First-principles data

LC-ωPBE-D3(BJ)/SMD//B3LYP-D4 gives Si–C bond cleavage in the SiC or SiCO cluster model Si(OH)3-CH2SiH3 by HF in aqueous solution (dissociative mechanism, 3 additional explicit waters, etchant concentration 1 mol/L) (remark: this method missed its lab check) a Gibbs energy of the reactant complex relative to the separated reactants (25 °C) of 17.2 kJ/mol, a Gibbs energy of the first transition state relative to the separated reactants (H transfer, 25 °C) of 157.5 kJ/mol, a Gibbs energy of the first intermediate relative to the separated reactants (with the bond whole, 25 °C) of 157.1 kJ/mol, a Gibbs energy of the second intermediate relative to the separated reactants (with the bond broken and nothing in its place, 25 °C) of 125.1 kJ/mol and a Gibbs energy of the product complex relative to the separated reactants (25 °C) of -73.5 kJ/mol.

transition-state theory on optB88-vdW//r²SCAN+rVV10 gives the reaction O-H* + Ru(C6H6)(chd) → O-Ru(chd)(C6H6·H)* (Ru(C6H6)(chd) = (benzene)(1,3-cyclohexadiene)ruthenium) on amorphous MoO3 slab with a surface OH density of 4.1 per nm², modeling the native oxide on molybdenum (10 Pa gas pressure, 1.46 nm² cell) (remark: r2SCAN+rVV10 missed its lab check on sticking probabilities; a lower path may exist; from a constrained structure, not a true saddle; its electronic state is in doubt; one patch of a glass that a learned potential made; the product can fall back, so it assumes a further step that takes 1 s; with estimated vibrations) a log10 of the net rate per site in s⁻¹, ignoring competing reactions (150 °C) of -13.5, a log10 of the net rate per site in s⁻¹, ignoring competing reactions (250 °C) of -8.5, a log10 of the net rate per site in s⁻¹, ignoring competing reactions (350 °C) of -5.7 and a log10 of the net rate per site in s⁻¹, ignoring competing reactions (450 °C) of -6.3.

HSE06-D3(BJ)//r²SCAN+rVV10 gives the reaction O-H* + Ta(NtBu)(NEt2)3 → O-Ta(NtBu)(NEt2)2* + HNEt2 (first ligand exchange) on hydroxylated HfO2 (monoclinic) (-111), 2.3 terminal + 2.3 bridging OH/nm^2 (surface cell area 1.31 nm²) (remark: r2SCAN+rVV10 missed its lab check on barriers) an activation barrier (from the adsorbed state) of 0.29 eV, a transition-state energy (relative to the separated reactants) of -1.85 eV, a reverse barrier (from the adsorbed products) of 0.22 eV and an overall barrier (largest rise from any state to a later one, desorption included) of 1.17 eV.

r²SCAN+rVV10 with PBEsol's Born charges and ε∞ gives Ruddlesden-Popper Sr3Ti2O7 ((001) film at 0% biaxial strain, space group I4/mmm, the ideal Ruddlesden-Popper cell's axes a ≤ b, single domain at 0 K and fixed strain) (remark: this method missed its lab check) a permittivity between fields of ±1 MV/cm (normal to the film) of 27.9, a polarization induced by 1 MV/cm (normal to the film) of 2.38 μC/cm² and an energy density stored at 1 MV/cm (normal to the film) of 1.20 J/cm³.

rev-vdW-DF2 on r²SCAN+rVV10 geometries predicts that the reaction Si-O + H2 → Si-H + H-O of one molecule with one Si-O bond in low-k organosilicate glass (SiCOH) with a 1:1 CH3:Si ratio (Si22C22O33H66 supercell) (on average for 3 bonds taken as representative) (remark: barely checked against measurements; the glass is a bond-switching model; probably about 0.2 eV too low, to judge by coupled cluster on molecules) has a transition-state energy (relative to the free gas and the empty glass) of 2.60 eV and an activation barrier (from the molecule's lowest state beside the bond) of 2.53 eV.

rev-vdW-DF2//r²SCAN+rVV10 gives the reaction H2O(g) → OH* + H* (dissociative adsorption) at two neighbouring atoms of a step's edge (bare Si and bare Si) on stepped silicon (001)-(2×1) surface, nonrebonded SB edge structure, all other surface sites capped by H (surface cell area 4.73 nm²) (remark: not checked against measurements) an adsorption energy before reaction (negative if bound) of -0.99 eV and a reaction energy (from the separated reactants to the product) of -2.84 eV.

TASK on r²SCAN geometries gives Si (Fd-3m) with Bi on 0.781% of the Si sites (3.9×10²⁰ cm⁻³) (periodic array of neutral dopants, at the undoped r2SCAN lattice, no spin-orbit coupling) (remark: the same calculation in HSE06 missed its lab check) a Fermi level above the valence band edge of 1.135 eV, an optical effective mass of the electrons of 0.322 m_e and a unscreened plasma energy of 1.29 eV.

r²SCAN on r²SCAN+rVV10 geometries predicts that a C atom (in a molecule with no bond to the surface; bonded to H and 2 C) of intact adsorbed hexafluoroacetylacetone (enol) on α-cristobalite SiO2(101) surface with 4.9 single silanol groups per nm² (surface coverage 0.61 nm⁻²) has a Bader charge of C (ground state) of 0.13 e, a Bader charge of C (with the core hole, counting its charge) of -1.20 e and an adsorbate's gain of Bader electrons with the core hole (which overstates the charge transfer) of 0.06.

DFT-r2SCAN predicts that Al-site P at the [1-10] symmetric tilt Σ3 (112) grain boundary in CsCl-type RuAl (substituted for the most compressed Al atom, one solute atom per 0.87 nm² of grain boundary) (remark: not checked against measurements; the host has moments that may be an artifact) has a segregation energy from a substitutional site in bulk RuAl (negative if bound) of 0.14 eV.

optB88-vdW//r²SCAN+rVV10 predicts that the reaction Ru(dmbd)(CO)3 → Ru(dmbd)(CO)2* + CO* (Ru(dmbd)(CO)3 = tricarbonyl(2,3-dimethylbutadiene)ruthenium) at a full inhibitor layer of ethanol (bound by EtOH → C2H5O* + ½ H2; 6.7 per nm²) on clean TiN(100) (1.78 nm² surface unit cell) (remark: not checked against measurements; an unconfirmed saddle) has a transition-state energy (relative to the separated reactants) of 1.40 eV, an activation barrier (from the adsorbed state) of 1.98 eV and a shift of the transition-state energy by the inhibitor (inhibited less uninhibited surface, each at its best site) of 2.24 eV.

optB88-vdW//rev-vdW-DF2 predicts that the reaction CHNH* → CH* + NH* on Ru(0001) (remark: not checked against measurements) has a reaction energy (each species adsorbed separately) of -0.96 eV.

HSE06 on r²SCAN geometries gives an In atom (with a share of the trapped electrons; neighbours O at 2.09, 2.22, 2.32 and 2.33 Å; nearest metal Zn at 2.49 Å; 3.37 Å from the defect) at interstitial H (charge -1; as a hydroxyl; nearest metals Ga at 2.3 Å, Zn at 2.5 Å, Zn at 2.6 Å, In at 3.0 Å and Zn at 3.1 Å) in a-InGaZnO4 (cooling rate 3 K/ps) (remark: such values missed their lab check, which had only other elements; a learned potential made the glass; it may ionize in a larger cell; metals trap two of the electrons, and in HSE06 such forms are almost never as stable as charge +1) a quadrupole coupling C_Q of ¹¹⁵In of -526 MHz and a field-gradient asymmetry η of 0.47.

DFT-r2SCAN predicts that a Ga atom (neighbours O at 1.77, 1.86 and 1.92 Å; H at 1.56 Å; nearest metal Ga at 2.94 Å; 1.56 Å from the defect) at an O vacancy holding two H (charge 0; as two H on metals; the missing O was bonded to 4 Ga; nearest metals Ga at 1.8 Å, Ga at 2.1 Å, Ga at 2.2 Å, Ga at 2.3 Å and Ga at 3.2 Å) in a-Ga2O3 (remark: such values missed their lab check; a learned potential made the glass) has a quadrupole coupling C_Q of ⁷¹Ga of -24.9 MHz and a field-gradient asymmetry η of 0.40.

DFT-r2SCAN gives Ga interstitial migration in MgO (path: the lowest for long-range travel, charge +3) (remark: a rival form or path lies close; not checked against measurements) a lowest principal value of the saddle's elastic dipole less the ground state's orientation average (positive if it expands the crystal) of -18.6 eV, a middle principal value of the saddle's elastic dipole less the ground state's orientation average (positive if it expands the crystal) of 9.7 eV and a highest principal value of the saddle's elastic dipole less the ground state's orientation average (positive if it expands the crystal) of 11.1 eV.

ωB97M-V//ωB97X-D3(BJ) predicts that the product complex of the gas-phase ligand exchange Cu(Me-amd) + SiH2Cl2 → CuCl + SiH2ClN(C(CH3)(NCH3))(CH3) (singlet; Me-amd: N,N'-dimethylacetamidinate) (remark: not checked against measurements) has an enthalpy at 298 K relative to the separated reactants of -215.8 kJ/mol.

HSE06-D3(BJ)//r²SCAN+rVV10 gives the reaction O-H* + AlMe3 → O-AlMe2* + CH4 (first ligand exchange) on hydroxylated anatase TiO2(001) with 4.7×10¹⁴ cm⁻² terminal OH groups (surface cell area 1.28 nm²) (remark: not checked against measurements; includes a rearrangement after desorption; other bonds change too) a desorption energy of the gaseous product of -0.18 eV.

scalar-relativistic Hartree-Fock predicts that an isolated system of one neutral bromine atom and one neutral rubidium atom (lowest electronic state found, relative to the separated-atom limit) (remark: not checked against measurements) has an interaction energy (1.3 Å apart) of 60.83 eV, an interaction energy (1.4 Å apart) of 43.52 eV, an interaction energy (1.5 Å apart) of 31.51 eV, an interaction energy (1.6 Å apart) of 22.97 eV, an interaction energy (1.8 Å apart) of 11.58 eV and an interaction energy (2 Å apart) of 4.633 eV.

DFT-r2SCAN gives diffusion of Pt along the Σ9 (221)[1-10] symmetric tilt grain boundary of fcc Cu (remark: this method missed its lab check) an energy of the substitutional Pt above the most stable state of Pt there of 0.00 eV, an energy of the pair of substitutional Pt and a vacancy on Cu sites above the most stable state of Pt there of 0.47 eV and an energy of the Pt interstitial or interstitialcy above the most stable state of Pt there of 0.95 eV.

DFT-HSE06 gives interstitial H in C [Fd-3m] (remark: not checked against measurements) a highest stable charge of 1 e and a lowest stable charge of -1 e.

HSE06 on r²SCAN geometries predicts that an O atom (bonded to 1 In and 2 Ga; 2.86 Å from the defect) at an O vacancy holding one H (charge +1; as H on metal; the missing O was bonded to 1 In, 1 Ga and 2 Zn; nearest metals Zn at 1.9 Å, Zn at 2.0 Å, Ga at 2.9 Å, Ga at 3.0 Å and In at 3.7 Å) in a-InGaZnO (In:Ga:Zn = 4:2:3) (remark: such values missed their lab check; a learned potential made the glass; includes a lasting rearrangement of the glass) has a quadrupole coupling C_Q of ¹⁷O of 4.93 MHz.

DFT-r2SCAN predicts that ZrO2:Sr (3.12 cat%) in the monoclinic P21/c phase with compensating V_O on 1.56% of sites (zero stress, one Zr31SrO63 special quasirandom structure (SQS)) (remark: not checked against measurements) has a mean optical permittivity of 4.79.

DFT-HSE06 predicts that monoclinic (P21/c) ZrO2 with Sn on 18.8% of the cation sites (stress-free, one quasi-random Zr26Sn6O64 cell) has a mean static permittivity (at fixed strain) of 19.5, a lowest principal static permittivity (at fixed strain) of 15.7, a middle principal static permittivity (at fixed strain) of 19.9 and a highest principal static permittivity (at fixed strain) of 22.8.

transition-state theory on ωB97M-V//r²SCAN+rVV10 gives the reaction N-H* + SiMe2Cl2 → N-SiMe2Cl* + HCl (SiMe2Cl2 = dichlorodimethylsilane) on amorphous Si3N4, surface groups: 4.3 NH2/nm² + 4.3 NH/nm² (10 Pa gas pressure, 1.16 nm² cell) (remark: not checked against measurements; its edge-sharing tetrahedra may be unusually reactive; one patch of a glass that a learned potential made; other bonds change too; the adsorbed by-product has given its proton to another atom; the slab has a lower form) a Arrhenius activation energy of desorption of the gaseous product (250 °C) of 0.85 eV and a log10 of the rate constant of desorption of the gaseous product in s⁻¹ (250 °C) of 7.7.

BEEF-vdW on rescaled rev-vdW-DF2 geometries gives C in place of one Ni atom 3.3 Å below the Ni/Si-terminated NiSi(010) surface (axes b < a < c, C relaxes off the site) (remark: the same calculation in rev-vdW-DF2 missed its lab check on pure metals) a substitution energy (C taken from gaseous CH4 minus 2 H2, Ni returned to ferromagnetic solid Ni) of 4.32 eV and a segregation energy (from the like site 5.0 Å deep, negative if this site is favored) of -0.24 eV.

r²SCAN+rVV10 predicts that HNCO on the hydroxylated (0001) face of alpha-phase Al2O3 bearing 15.3 bridging OH nm⁻² (0.73 intact molecules per nm²) has a shortest hydrogen bond (N-H···O, from the adsorbate's H to the acceptor) of 1.55 Å, a largest change in N-H bond length on adsorption of 0.067 Å, a largest change in C-O bond length on adsorption of 0.008 Å and a largest change in C-N bond length on adsorption of -0.004 Å.

ωB97M-V/SMD//B3LYP-D4 with no outer waters gives the aqueous [Si(C2H2O3)(OH)3]⁻ ion (trigonal bipyramidal, singlet, ligand bound by 1 alcohol O and 1 carboxyl O; ligand, in any protonation state: glycolate) a Wiberg bond order from Si to the ligand's alcohol O of 0.66, a Wiberg bond order from Si to the ligand's carboxyl O of 0.36, a lowest Wiberg bond order from Si to hydroxide of 0.63 and a highest Wiberg bond order from Si to hydroxide of 0.70.

PBEsol ΔSCF on r²SCAN+rVV10 geometries gives a Cl atom (in Cl3Mo; bonded to Mo, and to Co of the surface; one of 2 alike) of the adsorbed product of the step MoCl4* → MoCl3* + Cl* (earlier: MoCl5 dissociates at its bond to Cl) on bare Co(0001) (coverage 1.19 per nm²) (remark: its lab check passed, but had no case like this; the product may have lower forms) a core-level Cl 2p3/2 binding energy (from the Fermi level, calibrated to one measured line) of 198.61 eV.

CCSD(T)//PBE0-D3(BJ) predicts that the gas-phase reaction Ge(OEt)2 → Ge(OH)(OEt) + C2H4 (remark: not checked against measurements) has a reaction enthalpy at 298 K of 51.4 kJ/mol.

DFT-HSE06 predicts that a Ga dangling bond (backed by three N) with added OH near the interface of SiO2 on the polar faces of GaN (0.7 Å into the GaN from interface 1, the Ga face, (0001), of GaN against SiO2) (remark: one site in one model; the defect moves or rebonds away from this site; this method missed its lab check) has an isotropic Ga-69 hyperfine coupling of the atom with the most spin (charge state +1) of 3102.9 MHz.

transition-state theory with Eckart tunneling on PBE0-D3(BJ)//ωB97X-D3(BJ) gives the gas-phase reaction CH3C(O)OH + SiCl(OSiH3)3 → HCl + Si(OSiH3)3(OC(O)(CH3)) (second reactant: a molecular model of a chloride; surface modeled: silica) (remark: not checked against measurements) a log10 of the rate constant in cm³ molecule⁻¹ s⁻¹ (100 °C, high-pressure limit) of -26.3, a log10 of the rate constant in cm³ molecule⁻¹ s⁻¹ (200 °C, high-pressure limit) of -24.3, a log10 of the rate constant in cm³ molecule⁻¹ s⁻¹ (300 °C, high-pressure limit) of -22.9 and a log10 of the rate constant in cm³ molecule⁻¹ s⁻¹ (400 °C, high-pressure limit) of -21.9.

rev-vdW-DF2//r²SCAN+rVV10 gives the removal of one surface atom as SiF3(g) on 4H-SiC(0001), with one H on each top Si atom, after adsorbing 4.1 HF per nm² (surface unit cell of 0.98 nm²) (remark: not checked against measurements; a rebuilt layer, which a real surface needn't reach; an upper bound; on the hexagonally stacked one of this polytype's two terraces) a removal energy (at the easiest site found, with any ligands taken from the surface) of 4.12 eV.

LAK + Landauer transport predicts that MoSi2 (C11b) (433) twin boundary (remark: the same calculation in r2SCAN missed its lab check on pure metals' clean boundaries; sensitive to the cell, as the crystal has few channels) has a specific resistance of 17.2 fΩ m², a mean electron reflection probability of 65.1 % and a Landauer conductance per area of 0.03792 ×10¹⁵ S/m².